DFT results

With HSE, we obtain for tetragonal CaGa$_{4}$V$_{2}$ [I4/mmm, tetragonal] (remark: doubtful: it includes the strain energy of another functional's geometry) an E$_{form}$ of -0.35 eV/atom.
Calculations on monoclinic AgCa$_{5}$ [C2/m, monoclinic] with PET-MAD-S 1.6 (machine-learned potential) yield an E$_{form}$ of -0.07 eV/atom.
With MACE-MPA-0 (machine-learned potential), we obtain for monoclinic As$_{2}$CaEuGe [Cm, monoclinic] an E$_{form}$ of -0.84 eV/atom.
With PET-OMat-S (machine-learned potential), we obtain for orthorhombic Al$_{6}$Eu$_{2}$MgZn [C222, orthorhombic] an E$_{form}$ of -0.28 eV/atom.
Calculations on Ti2MoGa2 [P4/mbm] with HSE (remark: doubtful: it includes the strain energy of another functional's geometry) yield an E$_{form}$ of -0.38 eV/atom.
With r²SCAN, we obtain for orthorhombic Au$_{2}$Cu$_{4}$MgZn [C222, orthorhombic] an E$_{form}$ of -0.16 eV/atom.
With SOGGA, we obtain for orthorhombic LaMg$_{2}$Pt [Cmcm, orthorhombic] an E$_{form}$ of -0.63 eV/atom.
Calculations on monoclinic Ag$_{2}$AsCs$_{3}$KSb [Pm, monoclinic] with optB86b-vdW yield an E$_{form}$ of -0.43 eV/atom.
With BEEF-vdW, we obtain for tetragonal Pd$_{5}$Se$_{2}$Sn [I4/mmm, tetragonal] an E$_{form}$ of -0.38 eV/atom.
With r²SCAN+D3(BJ), we obtain for Hf2Sn2S5Se3 [Pm] an E$_{form}$ of -1.13 eV/atom.
Calculations on rhombohedral Cu$_{2}$GaRuSc$_{4}$ [R$\bar{3}$m, rhombohedral] with PET-OMAD-S (machine-learned potential) yield an E$_{form}$ of -0.48 eV/atom.
With rev-vdW-DF2, we obtain for monoclinic AcAsLi$_{3}$P [C2/m, monoclinic] (remark: doubtful: it includes the strain energy of another functional's geometry) an E$_{form}$ of -1.02 eV/atom.